[r²SCAN+rVV10//rev-vdW-DF2] Sc(CH3NCH2)(N(CH3)2)2 on the Al/Sc-terminated Al3Sc(111) surface (remark: the same calculation in rev-vdW-DF2 missed its lab check): formation energy referenced to solid Sc and gas-phase CH4, NH3 and H2 = 2.96 eV